Calculated properties

r²SCAN run on diamond cubic Si (Fd-3m), N on Si's site next to interstitial O, net spin 1 μB at charge 0 and 0 μB at charge -1 (remark: such values missed their lab check) finished: Franck–Condon shift d_FC in charge state 0, from the geometry of charge state -1 = 0.23 eV, HR factor, q = 0, starting at the q = -1 geometry = 10, effective phonon energy ħΩ in charge state 0, along the 0/-1 configuration coordinate = 22 meV, Franck–Condon shift d_FC in charge state -1, from the geometry of charge state 0 = 0.14 eV, HR factor, q = -1, starting at the q = 0 geometry = 7.3, effective phonon energy ħΩ in charge state -1, along the 0/-1 configuration coordinate = 20 meV
HSE06 run on anatase TiO2, Co incorporated on the Ti sublattice (Co_Ti), net magnetization 1 μB (q = 0), 2 μB (q = -1), metastable geometry for q = -1 (remark: the same atoms are lower as another defect; a lower electronic state was found; such values missed their lab check) finished: Franck–Condon shift d_FC in charge state 0, from the geometry of charge state -1 = 0.98 eV, HR factor, q = 0, starting at the q = -1 geometry = 17, effective phonon energy ħΩ in charge state 0, along the 0/-1 configuration coordinate = 52 meV, Franck–Condon shift d_FC in charge state -1, from the geometry of charge state 0 = 1.03 eV, HR factor, q = -1, starting at the q = 0 geometry = 18, effective phonon energy ħΩ in charge state -1, along the 0/-1 configuration coordinate = 50 meV
DD-r²SCAN run on rhombohedral LaAlO3, vanadium incorporated on the Al sublattice, total spin moment of 2 μB in the 0 charge state and 3 μB in the -1 charge state (remark: such values missed their lab check) finished: Franck–Condon shift d_FC in charge state 0, from the geometry of charge state -1 = 1.05 eV, HR factor, q = 0, starting at the q = -1 geometry = 20, effective phonon energy ħΩ in charge state 0, along the 0/-1 configuration coordinate = 45 meV, Franck–Condon shift d_FC in charge state -1, from the geometry of charge state 0 = 1.02 eV, HR factor, q = -1, starting at the q = 0 geometry = 20, effective phonon energy ħΩ in charge state -1, along the 0/-1 configuration coordinate = 44 meV
DD-r²SCAN run on polar orthorhombic HfO2 (Pca21), O self-interstitial (O_i), net magnetization 0 μB (q = +2), 1 μB (q = +1), metastable geometry for q = +1 (remark: a lower electronic state was found; one charge is never the lowest (negative U); such values missed their lab check) finished: Franck–Condon shift d_FC in charge state +2, from the geometry of charge state +1 = 2.46 eV, HR factor, q = +2, starting at the q = +1 geometry = 39, effective phonon energy ħΩ in charge state +2, along the +2/+1 configuration coordinate = 61 meV, Franck–Condon shift d_FC in charge state +1, from the geometry of charge state +2 = 3.63 eV, HR factor, q = +1, starting at the q = +2 geometry = 100, effective phonon energy ħΩ in charge state +1, along the +2/+1 configuration coordinate = 34 meV
HSE06 run on β-Ga2O3 (C2/m), Ti incorporated on the Ga sublattice (Ti_Ga), Ga site type: 6 × O at mean 2.00 Å, spin polarization 0 μB at q = +1 and 1 μB at q = 0 (remark: such values missed their lab check) finished: Franck–Condon shift d_FC in charge state +1, from the geometry of charge state 0 = 1.06 eV, HR factor, q = +1, starting at the q = 0 geometry = 18, effective phonon energy ħΩ in charge state +1, along the +1/0 configuration coordinate = 54 meV, Franck–Condon shift d_FC in charge state 0, from the geometry of charge state +1 = 1.08 eV, HR factor, q = 0, starting at the q = +1 geometry = 19, effective phonon energy ħΩ in charge state 0, along the +1/0 configuration coordinate = 51 meV
HSE06 run on hexagonal La2O3 (P-3m1), C on La's site, net spin 1 μB at charge -2 and 2 μB at charge -3, in a metastable form at charge -2 (remark: one charge is never the lowest (negative U); the same atoms are lower as another defect; such values missed their lab check) finished: Franck–Condon shift d_FC in charge state -2, from the geometry of charge state -3 = 1.30 eV, Franck–Condon shift d_FC in charge state -3, from the geometry of charge state -2 = 1.21 eV
DD-r²SCAN run on ordered Hf0.5Zr0.5O2 (Pc), Sc–vacancy defect pair (Sc_Hf–V_O), O position, neighbour shell 2 Hf + 1 Zr averaging 2.11 Å, spin moment 1 μB at q = -2, 0 μB at q = -3, metastable at q = -2 (remark: the pair isn't bound at some charges; such values missed their lab check) finished: Franck–Condon shift d_FC in charge state -2, from the geometry of charge state -3 = 0.93 eV, HR factor, q = -2, starting at the q = -3 geometry = 35, effective phonon energy ħΩ in charge state -2, along the -2/-3 configuration coordinate = 20 meV, Franck–Condon shift d_FC in charge state -3, from the geometry of charge state -2 = 0.85 eV, HR factor, q = -3, starting at the q = -2 geometry = 27, effective phonon energy ħΩ in charge state -3, along the -2/-3 configuration coordinate = 24 meV
r²SCAN run on zinc-blende Si0.5Ge0.5 (F-43m), Ir incorporated on the Si sublattice (Ir_Si), ordered alloy, total magnetic moment 0 μB for q = +1 and 1 μB for q = 0 (remark: such values missed their lab check) finished: Franck–Condon shift d_FC in charge state +1, from the geometry of charge state 0 = 0.09 eV, HR factor, q = +1, starting at the q = 0 geometry = 6.9, effective phonon energy ħΩ in charge state +1, along the +1/0 configuration coordinate = 13 meV, Franck–Condon shift d_FC in charge state 0, from the geometry of charge state +1 = 0.03 eV, HR factor, q = 0, starting at the q = +1 geometry = 2.5, effective phonon energy ħΩ in charge state 0, along the +1/0 configuration coordinate = 12 meV
HISS run on 3C-SiC, N interstitial (N_i), total spin moment of 1 μB in the 0 charge state and 0 μB in the -1 charge state (remark: a lower electronic state was found; such values missed their lab check) finished: Franck–Condon shift d_FC in charge state 0, from the geometry of charge state -1 = 1.00 eV, HR factor, q = 0, starting at the q = -1 geometry = 23, effective phonon energy ħΩ in charge state 0, along the 0/-1 configuration coordinate = 41 meV, Franck–Condon shift d_FC in charge state -1, from the geometry of charge state 0 = 1.13 eV, HR factor, q = -1, starting at the q = 0 geometry = 18, effective phonon energy ħΩ in charge state -1, along the 0/-1 configuration coordinate = 60 meV
r²SCAN run on alpha-quartz SiO2, S–Li defect pair (S_O–Li_i), total spin moment of 0 μB in the +1 charge state and 1 μB in the 0 charge state (remark: a lower electronic state was found; one charge is never the lowest (negative U); the pair isn't bound at some charges; such values missed their lab check) finished: Franck–Condon shift d_FC in charge state +1, from the geometry of charge state 0 = 4.50 eV
DD-r²SCAN run on wurtzite ZnO (P63mc), N–vacancy defect pair (N_O–V_Zn), net magnetization 0 μB (q = +3), 1 μB (q = +2), metastable geometry for q = +2 (remark: it has rearranged away from the named sites; the same atoms are lower as another defect; one charge is never the lowest (negative U); from an extrapolated curve; such values missed their lab check) finished: Franck–Condon shift d_FC in charge state +2, from the geometry of charge state +3 = 1.63 eV, HR factor, q = +2, starting at the q = +3 geometry = 50
HISS run on α-Al2O3 (R-3c), C–H defect pair (C_O–H_i), total spin moment of 1 μB in the -2 charge state and 0 μB in the -3 charge state (remark: one charge is never the lowest (negative U); the pair isn't bound at some charges; such values missed their lab check) finished: Franck–Condon shift d_FC in charge state -2, from the geometry of charge state -3 = 2.35 eV, HR factor, q = -2, starting at the q = -3 geometry = 41, effective phonon energy ħΩ in charge state -2, along the -2/-3 configuration coordinate = 52 meV, Franck–Condon shift d_FC in charge state -3, from the geometry of charge state -2 = 2.64 eV, HR factor, q = -3, starting at the q = -2 geometry = 47, effective phonon energy ħΩ in charge state -3, along the -2/-3 configuration coordinate = 51 meV
r²SCAN run on wurtzite AlN (P63mc), O incorporated on the N sublattice (O_N), total spin moment of 0 μB in the +1 charge state and 1 μB in the 0 charge state (remark: one charge is never the lowest (negative U); from an extrapolated curve; such values missed their lab check) finished: Franck–Condon shift d_FC in charge state 0, from the geometry of charge state +1 = 1.16 eV, HR factor, q = 0, starting at the q = +1 geometry = 21
HISS run on wurtzite GaN, F–H defect pair (F_N–H_i), total spin moment of 0 μB in the +3 charge state and 1 μB in the +2 charge state (remark: one charge is never the lowest (negative U); the pair isn't bound at some charges; from an extrapolated curve; such values missed their lab check) finished: Franck–Condon shift d_FC in charge state +2, from the geometry of charge state +3 = 0.97 eV
r²SCAN run on bixbyite In2O3, Ga–vacancy defect pair (Ga_In–V_In), In sites with 6 O ligands, mean bond length 2.18 Å, and 6 O ligands, mean bond length 2.19 Å, net spin moment 1 μB when the charge is -2 and 0 μB when it is -3, metastable geometry at charge -2 (remark: one charge is never the lowest (negative U); such values missed their lab check) finished: Franck–Condon shift d_FC in charge state -2, from the geometry of charge state -3 = 0.33 eV, HR factor, q = -2, starting at the q = -3 geometry = 9.1, effective phonon energy ħΩ in charge state -2, along the -2/-3 configuration coordinate = 18 meV, Franck–Condon shift d_FC in charge state -3, from the geometry of charge state -2 = 0.73 eV, HR factor, q = -3, starting at the q = -2 geometry = 19, effective phonon energy ħΩ in charge state -3, along the -2/-3 configuration coordinate = 32 meV
r²SCAN run on InGaZnO4 (P2/m), W–O defect pair (W_In–O_i), cations ordered, In site, first shell of 6 O with mean distance 2.19 Å, m_tot = 0 μB at q = +1 and 1 μB at q = 0, metastable (not lowest-energy) state at q = +1 (remark: one charge would lose its carrier to a band; from an extrapolated curve; such values missed their lab check) finished: Franck–Condon shift d_FC in charge state 0, from the geometry of charge state +1 = 0.84 eV, HR factor, q = 0, starting at the q = +1 geometry = 22